{"compound": "gaseous WO2⁻", "system": "doublet, anion of: tungsten dioxide", "method": "ωB97X-D3(BJ)", "centre-to-ligand W–O distance [Å]": 1.728, "angle between two W–O bonds [°]": 117}
{"compound": "electron-attachment-induced SH loss from gas-phase SiCl(SH) giving SiCl⁻", "method": "CCSD(T)//ωB97X-D3(BJ)", "remark": "not checked against measurements", "thermodynamic threshold energy at 0 K [eV]": 2.39}
{"compound": "Al2O3", "space_group": "R-3c", "system": "corundum-type structure, in shear on (0001) along [1-100], other stresses relaxed", "method": "r²SCAN", "minimum Al–O distance at maximum stress among atoms that are neighbors in the unstrained crystal [Å]": 1.81, "length of the longest original Al–O bond at the stress maximum [Å]": 2.32}
{"compound": "bare W(110) slab", "system": "reaction CH3SO3* → CH3* + SO2* + O* at a full inhibitor layer of methanesulfonic acid (bound by MeSO3H → CH3SO3* + ½ H2; 6.1 per nm²), cell footprint 1.48 nm²", "method": "RPBE//r2SCAN+rVV10", "remark": "r2SCAN+rVV10 missed its lab check on layers' densities and losses; other bonds change too; the products may lie far above their lowest places", "energy of reaction to the adsorbed products [eV]": 1.62}
{"compound": "free pair of neutral technetium and gold atoms", "system": "b = 0 trajectory on the lowest electronic state found, as a function of relative translational energy", "method": "scalar-relativistic PBE0", "remark": "not checked against measurements", "minimum internuclear distance at a collision energy of 1 eV [Å]": 1.982, "minimum internuclear distance at a collision energy of 3 eV [Å]": 1.889, "minimum internuclear distance at a collision energy of 10 eV [Å]": 1.703, "minimum internuclear distance at a collision energy of 30 eV [Å]": 1.474, "minimum internuclear distance at a collision energy of 100 eV [Å]": 1.203, "minimum internuclear distance at a collision energy of 300 eV [Å]": 0.970}
{"compound": "wurtzite-type Al0.75Sc0.25N with calcium substituted on 8.33% and hafnium on 8.33% of the cation sites", "system": "0 GPa, Al28Sc12Hf4Ca4N48 quasirandom supercell, single configuration", "method": "GGA-PBEsol", "low-frequency dielectric constant for E ⊥ c, clamped cell": 10.44, "ε33^S (static)": 15.48}
{"compound": "4H-SiC", "space_group": "P63mc", "system": "Cl on C's site, on the hexagonal site of C, net spin 0 μB at charge +1 and 1 μB at charge 0", "method": "r²SCAN", "remark": "the spin is unsure; a lower electronic state was found; such values missed their lab check", "reorganisation energy λ for q = +1, starting at the q = 0 equilibrium geometry [eV]": 0.66, "Huang-Rhys parameter for charge state +1, from the relaxed geometry of charge state 0": 12, "effective harmonic phonon energy of the q = +1 potential energy curve in the +1/0 configuration coordinate diagram [meV]": 51, "effective harmonic phonon energy of the q = 0 potential energy curve in the +1/0 configuration coordinate diagram [meV]": 47}
{"compound": "the gas-phase reaction GeH3(NiPr2) → GeH4 + iPrN=CMe2", "method": "PBE0-D3(BJ)", "remark": "not checked against measurements", "ΔH_rxn at 298 K [kJ/mol]": 60.3, "ΔrS(298 K, 1 bar) [J/(mol K)]": 159}
{"compound": "GaAs (F-43m) at 6.25% Ge occupancy of the As site (1.4×10²¹ Ge atoms per cm³)", "system": "periodic neutral impurities, r2SCAN lattice of the undoped host, spin-orbit coupling neglected", "method": "HSE06 on r2SCAN geometries", "remark": "not checked against measurements", "position of the L conduction-band minimum relative to Ec before doping [eV]": 0.414, "shift of the L-point conduction band valley relative to EC after doping [eV]": -0.046}
{"compound": "Ru(cyclo[CCHCHCHCH]) adsorbed on Ru(10-15)", "method": "RPBE//rev-vdW-DF2", "remark": "the same calculation in rev-vdW-DF2 missed its lab check", "formation energy w.r.t. Ru(s) + CH4(g) + H2(g) [eV]": 5.89}
{"compound": "AlAs", "system": "point defect Ru_{Al}, N_defect = 1e20 cm^-3, charge state +1, free-carrier scattering omitted", "method": "PBEsol (partly with r2SCAN force constants) + T-matrix and Boltzmann transport", "remark": "the same calculation in r2SCAN missed its lab check on dopants that give free carriers", "κ_lat at room temperature with the defects modeled as pure mass disorder [W m⁻¹ K⁻¹]": 39.2}
{"compound": "Si0.5Ge0.5(100)-(2×1):H (one H per dimer atom)", "system": "etch step (*Ge)(*Si)SiF2 + HF(g) → (*Ge)SiF3 + *SiH (HF breaking the Si-Si back bond; once the site has reacted with 1 HF), at the Si that starts bonded to F at 1.60, F at 1.61, Si at 2.35 and Ge at 2.39 Å, whose 2.35 Å bond breaks, 1.22 nm² cell", "method": "transition-state theory on rev-vdW-DF2//r2SCAN+rVV10", "remark": "r2SCAN+rVV10 missed its lab check on barriers; one random arrangement of the alloy", "base-10 logarithm of the reaction rate in s⁻¹ per unoccupied site, starting from the gaseous reactant at 1 Torr and 25 °C": -15.7, "base-10 logarithm of the reaction rate in s⁻¹ per unoccupied site, starting from the gaseous reactant at 1 Torr and 250 °C": -7.7, "base-10 logarithm of the reaction rate in s⁻¹ per unoccupied site, starting from the gaseous reactant at 1 Torr and 600 °C": -3.3, "base-10 logarithm of the first-order rate constant in s⁻¹ for reaction of the adsorbed reactant at 25 °C": -10.0, "base-10 logarithm of the first-order rate constant in s⁻¹ for reaction of the adsorbed reactant at 250 °C": -0.5}
{"compound": "cubic diamond (C)", "system": "N_{C}–B_{C}, most favourable atomic arrangement for each defect charge", "method": "DD-r2SCAN", "V_rel (q = 0) [Å^3]": 1.1, "slope of the defect formation energy versus biaxial strain in the (001) plane (tensile positive) for charge state 0 [meV/%]": -57, "minimum ∂E_form/∂ε over orientations, uniaxial tension along [110] with lateral relaxation, charge state 0 [meV/%]": -30, "dE_f/dε for uniaxial stress ∥ [110] (ε > 0 in tension, q = 0, max. over orientations) [meV/%]": -26}
{"compound": "wurtzite AlN", "system": "stress-free, single domain", "method": "r²SCAN", "C11 [GPa]": 407, "C12 [GPa]": 138, "C13 [GPa]": 105, "C33 [GPa]": 384, "C44 [GPa]": 123}
{"compound": "additional molybdenum atom in the amorphous Ru50Ti50 matrix", "system": "largest interstitial voids as initial sites, relaxed, arithmetic mean over sites", "method": "RPBE on r2SCAN geometries", "remark": "not checked against measurements; a learned potential made the glass; the glass settled further at some sites", "solution energy with bulk molybdenum as the reference state [eV]": 0.50}
{"compound": "InGaZnO4 (space group R3m) doped with 3.1×10²¹ cm⁻³ Sc on 25% of the Ga sites", "system": "Ga/Zn layer-ordered crystal, periodic neutral dopants, pristine r2SCAN cell, no SOC", "method": "HSE06 on r2SCAN geometries", "remark": "not checked against measurements", "cell volume times rms matrix element of the dopant potential between conduction states separated by 1.12 Å⁻¹ and lying 2.69 eV from the band edge [eV Å³]": 56}
{"compound": "polar o-phase (Pca21) HfO2 containing uncompensated O vacancies at a site concentration of 1.56%", "system": "(111) film at +2% biaxial strain, Hf32O63 cell, uniform polarization reversal through the tetragonal structure", "method": "r²SCAN", "remark": "the same calculation in r2SCAN+rVV10 missed its lab check; real films switch at far lower fields", "Ec (intrinsic, max. path slope, forward) [MV/cm]": 13.9, "ideal coercive field from the steepest point of the switching energy profile, backward [MV/cm]": 14.6}
{"compound": "tBuCOOH adsorbed on bare Cu(111)", "system": "adsorbed as the whole molecule, 1.14 per square nanometre", "method": "r2SCAN+rVV10", "remark": "this method missed its lab check", "adsorption energy (negative if bound) [eV]": -0.83}
{"compound": "clean a-InGaZnO4 slab", "system": "surface In atom (bonded to 4 O, and to N of the adsorbate; 1.1 Å below the adsorbate-free surface's top heavy atom) beside intact adsorbed Sn(NMe2)4, θ = 0.86 nm⁻²", "method": "PBEsol ΔSCF on r2SCAN+rVV10 geometries", "remark": "its lab check passed, but had no case like this; one small patch, and a learned potential made the glass; its calibration, in a metal, may not carry over", "In 3d5/2 XPS peak position on a binding-energy scale zeroed at the adsorbate-free surface's vacuum level and calibrated with one measured line [eV]": 449.98}
{"compound": "splitting of chemisorbed AlH(CH3)I into adsorbed AlH(CH3) and an iodine adatom on Al-terminated Al3Ta(110)", "method": "RPBE//rev-vdW-DF2", "remark": "this method puts whole depositions too far uphill", "reaction energy for separately adsorbed reactants and products [eV]": 0.20}
{"compound": "an O vacancy near the interface of amorphous SiO2 on amorphous InGaZnO4", "system": "1.3 Å into the amorphous InGaZnO4 from interface 1", "method": "TASK", "remark": "one site in one model; one charge is only metastable; the glass itself may hold the carrier; a lower structure may be missing; the same calculation in HSE06 missed its lab check", "defect level (+2/+1) above EV of a-InGaZnO4 [eV]": 2.53}
{"compound": "third transition state in the aqueous cleavage of the Si-O bond of Si-OH at a corner of the cage Si4O6, whose other corners bear H (a cluster model of SiO2) by HF with H3O⁺", "system": "3 further explicit waters, etchant at 1 mol/L, its parts already together, associative path; at this point: Si-O breaks", "method": "B3LYP-D4/C-PCM", "Si–O_LG distance (LG: leaving group) [Å]": 2.369, "magnitude of the imaginary frequency ν‡ [cm⁻¹]": 97}
{"compound": "NbSi2", "space_group": "P6222", "system": "off-center N on Nb's site", "method": "LAK + defect scattering theory", "remark": "not checked against measurements", "isotropic average of the dilute-limit defect resistivity per at.% [μΩ cm per at.%]": 67.5}
{"compound": "TiO2:Sc (rutile, 2 Sc_Ti + 1 V_O in 8 f.u.)", "system": "epitaxial (001) film at -2% biaxial strain, lowest in energy of the configurations tested, Imm2, referred to ideal rutile axes, a ≤ b", "method": "GGA-PBEsol", "remark": "the same calculation in r2SCAN+rVV10 missed its lab check; r2SCAN+rVV10 missed a lab check of how strain shifts anatase's soft mode; undoped rutile TiO2 comes out much too soft", "soft-mode wavenumber along a [cm⁻¹]": 216, "frequency of the b-polarised soft phonon [cm⁻¹]": 216, "frequency of the soft mode polarized along c [cm⁻¹]": 257, "fraction of the a-axis ionic permittivity due to the soft mode": 0.23, "fractional soft-mode contribution to ε_ion along b": 0.23, "proportion of the ionic dielectric response along c arising from the soft phonon": 0.36}